hybrid DFT (HSE06) gives Si on Y's site next to a vacancy of O in cubic Y2O3 (space group Ia-3) (charge 0, spin 1/2, on the Y site with 6 O at a mean 2.28 Å, about C1 symmetry, nucleus: Y with 5 O at 2.21 to 2.32 Å, 3.22 Å from the atom with the most spin) (remark: this charge is never the stable one; the isotropic part lacks core polarization) a ⁸⁹Y hyperfine A-tensor eigenvalue of smallest magnitude of 0.94 MHz, an intermediate-magnitude principal value of the ⁸⁹Y hyperfine tensor of 5.79 MHz and a ⁸⁹Y principal hyperfine coupling constant (largest in magnitude) of 6.40 MHz.